Calculated properties

[DFT-PBE] ordered Ge0.5Si0.5O2 (No. 4): smallest interatomic separation = 1.613 Å
[DFT-PBEsol] Ge2SiC (No. 8): smallest interatomic separation = 1.817 Å
[DFT-PBE] ordered HgSe0.4Te0.6 (No. 5): smallest interatomic separation = 2.720 Å
[DFT-PBE] FePdSi2 (No. 4): smallest interatomic separation = 2.321 Å
[DFT-PBEsol] IrCoSi2 (No. 4): smallest interatomic separation = 2.327 Å
[DFT-PBE] RhSi (No. 14): smallest interatomic separation = 2.426 Å
[DFT-r2SCAN] SiC (No. 12): smallest interatomic separation = 1.606 Å
[DFT-PBE] Ni3Sn2Sb2 (No. 12): smallest interatomic separation = 2.540 Å
[DFT-PBE] GeZrO4 (P21/m): smallest interatomic separation = 1.786 Å
[DFT-r2SCAN] anti-CdCl2-type Cs2O, (11-20) slab, film thickness 6.2 Å (remark: doubtful): smallest interatomic separation = 2.558 Å
[DFT-PBEsol] In2Ga2As3Sb (Cm): smallest interatomic separation = 2.469 Å
[DFT-PBEsol] TaW3Ag (No. 8): smallest interatomic separation = 2.702 Å
[DFT-PBE] Co2Cu (C2/m): smallest interatomic separation = 2.420 Å
[DFT-PBE] VO2(B) (No. 12): smallest interatomic separation = 1.693 Å
[DFT-PBE] CuZnS4 (No. 14): smallest interatomic separation = 2.048 Å
[DFT-PBEsol] ordered Hf0.5Zr0.5O2 (No. 4): smallest interatomic separation = 2.031 Å